Within r2SCAN, Sc at the (11-21)[1-100] symmetric tilt grain boundary in hcp Ru (substituting on the most compressed Ru site, one solute atom per 0.84 nm²) (remark: this method missed its lab check) is found to have a segregation energy from a substitutional site in bulk Ru (negative if bound) of -0.18 eV. Within a collision-limit estimate on PBE0-D3(BJ), the gas-phase reaction TiH(OMe)3 → TiH(OMe)2 + OMe (remark: not checked against measurements) is found to have a log10 of an upper bound on the high-pressure rate constant in s⁻¹ (200 °C) of -25.3, a log10 of an upper bound on the high-pressure rate constant in s⁻¹ (300 °C) of -17.5 and a log10 of an upper bound on the high-pressure rate constant in s⁻¹ (400 °C) of -11.9. the reaction Al(CH2CHCH2)(N(CH3)2)2* → Al(CH2CHCH2)(N(CH3)2)* + N(CH3)2* on Al/Rh-terminated RhAl(110) was studied in optB88-vdW//rev-vdW-DF2 (remark: the same calculation in rev-vdW-DF2 missed its lab check), where its activation barrier from the adsorbed reactant equals 0.91 eV and its energy of the transition state relative to the gas-phase reactant equals -2.37 eV. A Zn atom (bonded to 4 O; to 3 O without the defect; 2.83 Å from the defect) at interstitial H (charge -1; as a hydroxyl; nearest metals Zn at 2.6 Å, Zn at 2.7 Å, Zn at 2.8 Å, In at 2.9 Å and In at 3.3 Å) in amorphous InGaZnO4 (cooled at 270 K/ps) was studied in r2SCAN (remark: such values missed their lab check; a learned potential made the glass; metals trap two of the electrons, and in HSE06 such forms are almost never as stable as charge +1; includes a lasting rearrangement of the glass), where its quadrupole coupling C_Q of ⁶⁷Zn equals -33.3 MHz and its field-gradient asymmetry η equals 0.62. Interstitial He at the I3 (T2) stacking fault on (0001) in silicon (P6₃/mmc) (net charge 0 e) was studied in HSE06 on r2SCAN geometries (VASP) (remark: not checked against measurements), where its segregation energy (on the lowest site in or beside the fault, negative if bound) equals -0.003 eV. Within LAK, Lu₆MoSb₂ (P6̄2m) (r2SCAN-relaxed structure) (remark: without dispersion, so weakly bound layers or chains may lie too far apart) is found to have a product ρλ of resistivity and mean free path (constant mean free path, along a) of 88.0 ×10⁻¹⁶ Ω m², a product ρλ of resistivity and mean free path (constant mean free path, along c) of 198 ×10⁻¹⁶ Ω m² and a product ρλ of resistivity and mean free path (constant mean free path, from the conductivity's mean over directions) of 108 ×10⁻¹⁶ Ω m². Within RPBE on rescaled r2SCAN geometries, a free-standing 0.42 nm thick (101) film of IrSi (Pnma) (6 atomic layers, both faces Ir-terminated and cut 0.21 Å above the next Si layer) (remark: partly reconstructed from the ideal cut) is found to have a density of states at the Fermi level of 0.487 states/(eV atom). e + SiOClBr → O + SiClBr+ + 2e (dissociative ionization, gas phase) was studied in ωB97M-V//ωB97X-D3(BJ) (remark: not checked against measurements), where its thermochemical threshold energy at 0 K equals 14.79 eV.